First-principles data

Ba$_{3}$YRhO$_{6}$ (space group R-3c), at T = 600 K / DFT (r2SCAN) / κ$_{ph}$ ∥ a 2.4 W/(m·K) / LTC along the b-axis 2.4 W/(m·K) / κ$_{lat}$ (c axis) 4.4 W/(m·K)
columbite MgNb$_{2}$O$_{6}$, at T = 300 K / DFT (r2SCAN) / κ$_{L}$ 6.1 W/(m·K) / monoisotopic lattice thermal conductivity 6.2 W/(m·K) / phonon thermal conductivity κ$_{ph}$ in grains of size 100 nm 4.3 W/(m·K) / thermal diffusivity due to phonons 2.3 mm²/s / isochoric heat capacity per unit volume 2.70 MJ/(m³ K) / mode-heat-capacity-weighted average anharmonic linewidth as a percentage of frequency 1.7
Ca$_{7}$Mg$_{2}$N$_{6}$ (space group C2/m), at T = 300 K / DFT (r2SCAN) / κ$_{L}$ 2.3 W/(m·K) / monoisotopic lattice thermal conductivity 2.3 W/(m·K) / phonon thermal conductivity κ$_{ph}$ in grains of size 100 nm 2.0 W/(m·K) / thermal diffusivity due to phonons 1.1 mm²/s / isochoric heat capacity per unit volume 2.14 MJ/(m³ K) / mode-heat-capacity-weighted average anharmonic linewidth as a percentage of frequency 7.8
CoIrAsO$_{6}$ (space group P-31c), at T = 300 K / r²SCAN+U / κ$_{L}$ 10 W/(m·K) / monoisotopic lattice thermal conductivity 10 W/(m·K) / phonon thermal conductivity κ$_{ph}$ in grains of size 100 nm 5.9 W/(m·K) / thermal diffusivity due to phonons 3.5 mm²/s / isochoric heat capacity per unit volume 2.91 MJ/(m³ K) / mode-heat-capacity-weighted average anharmonic linewidth as a percentage of frequency 1.4
BaW2O6 (space group C2/m), at 300 K / r²SCAN+U / κ$_{ph}$ ∥ a 4.0 W/(m·K) / LTC along the b-axis 4.4 W/(m·K) / κ$_{lat}$ (c axis) 2.2 W/(m·K)
NaSnN (space group P63mc), at 300 K / r²SCAN+rVV10 / κ$_{L}$ 16 W/(m·K) / monoisotopic lattice thermal conductivity 17 W/(m·K) / phonon thermal conductivity κ$_{ph}$ in grains of size 100 nm 10 W/(m·K) / thermal diffusivity due to phonons 7.6 mm²/s / isochoric heat capacity per unit volume 2.07 MJ/(m³ K) / mode-heat-capacity-weighted average anharmonic linewidth as a percentage of frequency 1.1
MgMo2O4 (space group Fd-3m), at 600 K / r²SCAN+U / κ$_{L}$ 12 W/(m·K) / monoisotopic lattice thermal conductivity 13 W/(m·K) / phonon thermal conductivity κ$_{ph}$ in grains of size 100 nm 7.3 W/(m·K) / thermal diffusivity due to phonons 3.9 mm²/s / isochoric heat capacity per unit volume 3.17 MJ/(m³ K) / mode-heat-capacity-weighted average anharmonic linewidth as a percentage of frequency 1.2
Cs4Au2BiSb (space group Amm2), at 300 K / r²SCAN+rVV10 / κ$_{L}$ 0.39 W/(m·K) / monoisotopic lattice thermal conductivity 0.39 W/(m·K) / phonon thermal conductivity κ$_{ph}$ in grains of size 100 nm 0.34 W/(m·K) / thermal diffusivity due to phonons 0.39 mm²/s / isochoric heat capacity per unit volume 0.99 MJ/(m³ K) / mode-heat-capacity-weighted average anharmonic linewidth as a percentage of frequency 6.1